DFT results

* monoclinic YLuGe<sub>2</sub>O<sub>7</sub> (C2, no. 5): r2SCAN average distance from Lu to its 6 nearest neighbors 2.223 Å, average distance from Y to its 6 nearest neighbors 2.287 Å
* Y3LuSi4 (Cm): r2SCAN average distance from Lu to its 6 nearest neighbors 2.947 Å
* triclinic Lu<sub>5</sub>ScSe<sub>4</sub>S<sub>4</sub> (P1, no. 1): r2SCAN average distance from Lu to its 6 nearest neighbors 2.731 Å
* monoclinic Lu<sub>4</sub>As<sub>2</sub>SbBi (P2/m, no. 10): r2SCAN average distance from Lu to its 6 nearest neighbors 2.958 Å